First-principles data

| compound | symmetry | system | method | calculated band gap [eV] |
|---|---|---|---|---|
| InGaSSe | R3m | -3% uniaxial strain along [11-20] | PBE+D3(BJ) | 0.98 |